DFT results

crystal, space group, case, theory, result
CdHfN2, R-3m, +1.6% biaxial strain in the (0001) plane, DFT (LDA), volume per atom 12.3 Å3/atom
Pt₆CdAg₃, Pm, (010) plane strained biaxially by +2.25%, PET-OMAD-S (machine-learned potential), min. optical phonon freq. at Γ (imag. as negative) 29.34 cm⁻¹